Calculated properties

MACE-MPA-0 (machine-learned potential) run on Ta₂Nb₂CrN₅ [I4mm] (remark: not the ground state) finished: lowest optical phonon at the zone centre (negative if imaginary) = 54.24 cm⁻¹
PBEsol run on BaCuBi [P6̄m2] finished: lowest optical phonon at the zone centre (negative if imaginary) = 73.27 cm⁻¹
PBEsol run on Pb₂HgS₂I₂ [C2/m] finished: lowest optical phonon at the zone centre (negative if imaginary) = 30.41 cm⁻¹
MACE-MPA-0 (machine-learned potential) run on PtCu5Zn6 [Immm] finished: lowest optical phonon at the zone centre (negative if imaginary) = 68.06 cm⁻¹
PET-MAD-S 1.6 (machine-learned potential) run on RbK2I3 [P-3m1] finished: lowest optical phonon at the zone centre (negative if imaginary) = 42.15 cm⁻¹
PBEsol run on AuAsTe [Cm] finished: lowest optical phonon at the zone centre (negative if imaginary) = 85.25 cm⁻¹
PBEsol run on Pt₅Ag₆ [C2/m] finished: lowest optical phonon at the zone centre (negative if imaginary) = 51.07 cm⁻¹
rVV10 run on Hf₃PtSe₈ [C2/m] finished: lowest optical phonon at the zone centre (negative if imaginary) = 22.92 cm⁻¹
PET-MAD-S 1.6 (machine-learned potential) run on Fr₂TlAlF₆ [Fm3̄m] finished: lowest optical phonon at the zone centre (negative if imaginary) = 48.63 cm⁻¹
PBEsol run on NiCu₂Sn₄ [R3̄m] finished: lowest optical phonon at the zone centre (negative if imaginary) = 67.50 cm⁻¹
PBEsol run on MgScRhPt [F4̄3m] finished: lowest optical phonon at the zone centre (negative if imaginary) = 135.0 cm⁻¹
SevenNet-l3i5 (machine-learned potential) run on SrCa3Cu4 [P3m1] finished: lowest optical phonon at the zone centre (negative if imaginary) = 23.80 cm⁻¹